When PdPtSn2S8 in P-1 (+3.6% biaxial strain in the (100) plane) is calculated with HSE06+D3(BJ), the calculated electronic band gap is 0.8 eV.

When Ba2SnO4 (barium orthostannate) in No. 70 is calculated with HSE06 hybrid DFT, the calculated electronic band gap is 4.3 eV.

When Br2CsI4In2Y in No. 1 (+2% uniaxial deformation along [001], cell otherwise fixed) is calculated with r2SCAN0, the calculated electronic band gap is 3.9 eV.

When Ca3InPd4 in No. 229 is calculated with mBEEF, the calculated electronic band gap is 0.0 eV.

We ran TASK on Pd7V in No. 139 (-1% strain applied along the [110] axis) and found that its calculated electronic band gap is 0.0 eV.

We ran HISS on PbMgC2O6 in R-3 and found that its calculated electronic band gap is 6.4 eV.

We ran HSE06 hybrid DFT on CaF6HgZn in No. 44 and found that its calculated electronic band gap is 4.6 eV.

We ran HSE06 hybrid DFT on BaCaPt2N2 in P-4m2 and found that its calculated electronic band gap is 0.0 eV.

We ran r2SCAN meta-GGA on Al3LaPt4 in No. 166 (+2.25% (11-20) biaxial strain) and found that its calculated electronic band gap is 0.0 eV.

When AsCoZr in No. 216 (ε_biax = +2.4% in the (001) plane, all other strains zero) is calculated with SCAN0, the calculated electronic band gap is 2.6 eV.

We ran WC on HfN3NbTi in No. 107 and found that its calculated electronic band gap is 0.0 eV.

We ran HSE06 hybrid DFT on La2AgAl7 in P4mm and found that its calculated electronic band gap is 0.0 eV.

We ran DD-RSH-CAM on BiKLi2 in No. 59 and found that its calculated electronic band gap is 1.0 eV.

When As3Cd2CsMg2 in No. 99 is calculated with AK13, the calculated electronic band gap is 1.5 eV.

When Ac2SeSBr2 in P-4m2 (+1.5% biaxial strain in the (001) plane) is calculated with PBEsol+SOC, the calculated electronic band gap is 2.8 eV.

We ran DFT-LDA on GeLuZr in No. 129 and found that its calculated electronic band gap is 0.0 eV.

We ran rSCAN on Au2CaScTa in No. 119 and found that its calculated electronic band gap is 0.0 eV.

We ran DFT-LDA on Na2TiCl6 in P-3m1 and found that its calculated electronic band gap is 1.8 eV.

We ran DFT-LDA on MoO8W3 in No. 221 (remark: doubtful: a missing or small moment may come from starting with too little spin, or none) and found that its calculated electronic band gap is 0.0 eV.

When Cd2PbSeTe2 in No. 8 (+0.75% strain applied along the [010] axis) is calculated with HSE06 hybrid DFT, the calculated electronic band gap is 1.8 eV.

We ran DFT (PBEsol) on MoSi4Ti in No. 12 and found that its calculated electronic band gap is 0.0 eV.

When LaInSe2 in Amm2 (on the lattice of LaInTe2) is calculated with DFT (PBEsol), the calculated electronic band gap is 0.0 eV.

When SrSbBiO6 in P312 is calculated with HSE06 hybrid DFT, the calculated electronic band gap is 3.3 eV.

We ran HSE06+D3(BJ) on beta-gallium(II) sulfide in No. 194 and found that its calculated electronic band gap is 2.4 eV. As measured, it has a band gap of 2.53 eV.